{"formula": "trigonal SnSi₅C₄Ge₂", "sg": "P3m1, trigonal", "case": "point defect P(Ge) (3-fold site), 25% P-doped", "xc": "PBE+D3", "density of states within about 0.4 eV of the Fermi energy [states/eV per atom]": 0.234}
{"formula": "rutile TiO₂", "sg": "P4₂/mnm, tetragonal", "case": "vanadium-for-Ti substitution, site fraction 1/8", "xc": "LDA+U", "remark": "doubtful", "net spin magnetisation per cell [μB]": 1}